First-principles data

According to HSE06 hybrid DFT, the Nb-Mo-Ir-Rh compound Nb4Mo8Ir3Rh in No. 8 has a calculated band-gap energy of 0.00 eV. According to r2SCAN meta-GGA, a neutral vacancy on the N sublattice (next to 3 Hf and 3 Zr) in HfZr2TiN4 (hafnium zirconium titanium nitride) in No. 156 (pure-element reservoirs, 32-atom supercell) has a formation enthalpy of 3.76 eV. At the HSE03 level, the (0001) surface of GaAlP2 (gallium aluminum phosphide) in No. 166 (12.9 Å thick) (remark: doubtful: it includes the strain energy of another functional's geometry) shows a surface formation energy of 1.66 J/m2. According to GW (G₀W₀@r²SCAN), diamond cubic Si in No. 227 has a calculated Eg (direct) of 3.288 eV. When it is measured, the smallest direct gap is 3.35 eV (crystalline silicon, E0' transition). At the HSE12 level, a film, in (010) orientation, of Ti-In compound Ti4In (~8 Å thick ({001} of the parent tetragonal lattice)) shows a calculated band-gap energy of 0.00 eV. At the GW (G₀W₀@r²SCAN) level, a nanosheet of HgTeSe2 in No. 12 (number of layers: 5) shows a calculated band-gap energy of 1.27 eV. At the TM level, NbCoTe2 (niobium cobalt telluride) in No. 156 shows a CBM effective mass of 0.84 m_0. At the optPBE-vdW level, Au at the Pd position in A15 Ti3Pd (1 of 8 replaced) shows a substitution energy of -0.09 eV. According to DFT (PBEsol), neutral interstitial Ta in Ta7NbN4 (tantalum niobium nitride) in No. 156 (pure-element reservoirs, 48-atom supercell) has a formation enthalpy of 9.15 eV. According to SevenNet-l3i5+D3(BJ) (machine-learned potential), Sc2Te3 (scandium telluride) in No. 167 has an isotropic shear modulus μ (Hill approximation) of 15.29 GPa, a Hill Young's modulus EH of 41.55 GPa, an elastic modulus C11 of 67.16 GPa, an elastic modulus C12 of 34.81 GPa, an elastic modulus C13 of 41.98 GPa and an elastic modulus C33 of 70.98 GPa. According to HISS, a nanosheet of TiMo2S6 (titanium molybdenum sulfide) in No. 8 (number of layers: 2) has a calculated band-gap energy of 0.62 eV. According to DFT (PBEsol), the (001) surface of Pd5Ag2 in C2/c (7.1 Å film) has a N(E) within ~0.2 eV of EF of 1.647 states/eV per atom. At the EV93 level, Sn at the Nb position in Nb-W compound NbW3 in No. 131 (1 of 8 replaced) shows a N(E) within ~0.4 eV of EF of 0.590 states/eV per atom. According to HSE06 hybrid DFT, Ga at the Si position in W2Mo4C5Si in No. 156 (1 of 4 replaced) has a N(E) within ~0.4 eV of EF of 0.264 states/eV per atom. At the DFT-LDA level, Sr3SeTeS in C2/m shows a calculated band-gap energy of 1.82 eV. According to HSE06 hybrid DFT, P at the Sb position (next to 4 Al) in GaAl4As2Sb3 in No. 8 (1 of 18 replaced) has a calculated widest gap in the density of states around EF of 1.437 eV and a calculated energy gap between occupied and unoccupied states of 1.437 eV.